Task: estimate the r2SCAN meta-GGA result for the (011) orthorhombic Ti<sub>3</sub>BO surface [Cmcm].
Answer: E<sub>surf</sub> 2.2 J/m2

Q: What does r2SCAN meta-GGA give for a (001)-oriented surface of orthorhombic YBO<sub>3</sub> (yttrium borate) [Pnma] (remark: perhaps lowered by a distortion)?
A: The E<sub>surf</sub> is 0.5 J/m2.

Q: What does r2SCAN+U give for a (01-12)-oriented surface of rhombohedral CrF<sub>3</sub> (chromium trifluoride) [R-3c]?
A: The E<sub>surf</sub> is 1.0 J/m2.

Task: estimate the r2SCAN meta-GGA result for the (201) surface of Pt3Ge2 [Pnma].
Answer: E<sub>surf</sub> 0.9 J/m2

Q: What does r2SCAN meta-GGA give for a (10-14)-oriented surface of rhombohedral TlZn<sub>2</sub>AuO<sub>4</sub> (thallium zinc gold oxide) [R-3m]?
A: The E<sub>surf</sub> is 0.8 J/m2.

Task: estimate the r2SCAN meta-GGA result for the (100) facet of tetragonal ThMnCoSn2 [P4/nmm].
Answer: E<sub>surf</sub> 1.1 J/m2

Q: What does r2SCAN meta-GGA give for the (114) tetragonal Ni-Pd-Zn compound NiPd<sub>2</sub>Zn surface [I4/mmm]?
A: The E<sub>surf</sub> is 1.6 J/m2.

Task: estimate the r2SCAN meta-GGA result for a (101)-oriented surface of orthorhombic YFe<sub>5</sub>P<sub>3</sub> (yttrium iron phosphide) [Pnma].
Answer: E<sub>surf</sub> 1.8 J/m2

Task: estimate the r2SCAN meta-GGA result for a (0001)-oriented surface of rhombohedral Nb<sub>2</sub>FeCo<sub>2</sub>Sb<sub>3</sub> (niobium iron cobalt antimonide) [R3m].
Answer: E<sub>surf</sub> 0.2 J/m2

Q: What does r2SCAN meta-GGA give for a (011) slab of orthorhombic As1 Rb3 S2 Se1 Te1 [No. 62]?
A: The E<sub>surf</sub> is 0.2 J/m2.

Task: estimate the r2SCAN meta-GGA result for the (2-1-13) surface of Cs6Ti7Te14 [R-3] (remark: perhaps lowered by a distortion).
Answer: E<sub>surf</sub> 0.2 J/m2

Task: estimate the r2SCAN+U result for a (201)-oriented surface of orthorhombic BiMnO(BO<sub>3</sub>) [Pnma].
Answer: E<sub>surf</sub> 0.7 J/m2